Calculated properties

Compound & Case & Theory & Remark & C_Q (e²qQ/h) of ⁷¹Ga [MHz] & Asymmetry parameter η of the electric field gradient tensor \\
\hline
amorphous InGaZnO$_{4}$ & Ga atom (with a share of the trapped electrons; neighbours O at 1.89, 1.90 and 1.91 Å; nearest metal Zn at 2.46 Å; 2.65 Å from the defect) at interstitial H (charge -1; as a hydroxyl; nearest metals In at 2.6 Å, Zn at 2.6 Å, Ga at 2.7 Å, In at 2.7 Å and In at 2.7 Å) & DFT-r2SCAN & such values missed their lab check; a learned potential made the glass; metals trap two of the electrons, and in HSE06 such forms are almost never as stable as charge +1 & -20.0 & 0.49 \\